When the initial uptake of MoCl5 with no inhibitor on bare Mo(110) versus β-Si3N4(0001) with 6.0 Cl and 6.0 NH per nm² (P_prec = 10 Pa) is calculated with transition-state theory on optB88-vdW//r2SCAN+rVV10 (no better than guessing on published processes) (remark: r2SCAN+rVV10 missed its lab check on sticking probabilities; first steps on ideal surfaces, not a film's selectivity; this approach missed its lab check on selectivity; uptake on Mo(110) may be too high), the log10(r(Mo(110))/r(chlorinated Si3N4)) at 250 °C is 17.5 and the log10(r(Mo(110))/r(chlorinated Si3N4)) at 400 °C is 14.7.